Simulation summary

CdZn2S2Te (#156) by Stillinger-Weber (force field) → elastic stiffness c44 26.31 GPa
hexagonal cadmium telluride by PBEsol → lowest Γ-point phonon frequency excluding acoustic modes (imaginary reported as negative) 27.16 cm⁻¹
LiNaO2 (P4/mmm) by SevenNet-0 (machine-learned potential) → V/N 12.0 Å3/atom
MgCu2Se2 (#115), -0.5% axial strain in the [100] direction by PBE → lattice parameter c 5.371 Å, volumetric mass density 5.079 g/cm3, ⟨dNN⟩ 2.542 Å, shortest Se–X distance (X in the first shell) 2.510 Å, maximum distance from Se to its first-shell neighbors 2.602 Å, mean lateral strain ε_lat 0.183 %
Ge2Sc2Se5 (#164) by LDA → directionally averaged hole effective mass (harmonic mean) 1.038 mₑ
KFeF3 (potassium iron trifluoride) (#123), at 1.5 GPa by rSCAN → electronic density of states near the Fermi level (within about 0.4 eV) 0.674 states/eV per atom, maximum local spin moment 3.692 μ_B [experiment: KFeF3 (perovskite, Pm-3m) at ambient pressure: ordered moment = 4.4 μB (for Fe, neutron diffraction)]
Si2GeN4 (#11), -2.4% equibiaxial strain in (100) by PBEsol → unit-cell parameter a 7.805 Å, unit cell dimension b 2.894 Å, lattice parameter c 7.586 Å, volumetric mass density 4.081 g/cm3, ⟨dNN⟩ 1.733 Å, shortest Si–X distance (X in the first shell) 1.720 Å
ZnTiO3 (Pna21), +3% biaxial strain in the (001) plane by HSEsol → calculated band-gap energy 4.36 eV [experiment: unstrained ZnTiO3 (R-3): band gap = 3.1 eV]